First-principles data

tetragonal CuZnYSi2 (I-4m2)
functional: DFT (LDA)
formation energy from the elements: -0.5 eV/atom

1T-niobium(IV) selenide
functional: rVV10
density of states N(E) averaged over approximately EF ± 0.2 eV: 0.647 states/eV per atom
average Fermi velocity: 4.281 10⁵ m/s